DFT results

compound & symmetry & method & L* (CIELAB colour) & a* & CIELAB b* & C* \\
\hline
Ni6Sb2P & P-62m & r2SCAN meta-GGA & 81 & -2 & 6 & 7 \\
Fe$_2$MnAl & P4/mmm & r2SCAN meta-GGA & 81 & 1 & 4 & 4 \\
Mg4Rh2Bi5 & P2/m & r2SCAN meta-GGA & 86 & 0.00 & 7 & 7 \\
LaPdCu & P$\bar{6}$m2 & r2SCAN meta-GGA & 75 & -5 & -3 & 6 \\
LaNi3Zn2 & P6/mmm & r2SCAN meta-GGA & 79 & 4 & 9 & 10 \\
BaIrSn$_2$ & Cmcm & r2SCAN meta-GGA & 69 & 3 & 1 & 3 \\
RbNa$_2$Te$_2$ & P2$_1$/m & r2SCAN+rVV10 & 46 & -2 & -10 & 11 \\
BaAu11Zn & C2/m & r2SCAN meta-GGA & 83 & 3 & 12 & 13 \\